First-principles data

Formula; System; Theory; Remark; log₁₀ kub (s⁻¹), upper bound at T = 300 °C and p(N2) = 100 Pa
gas-phase reaction Sc(Me-amd)3 → Sc(CH3NC(CH3)NCH2)(Me-amd) + HMe-amd; HMe-amd: N,N'-dimethylacetamidine, Me-amd: N,N'-dimethylacetamidinate; transition-state theory on ωB97M-V//PBE0-D3(BJ) with Lindemann falloff; "this method missed its lab check on main-group rates; the saddle lies below the separated products; a bond opens before this saddle, over an unknown barrier"; -8.3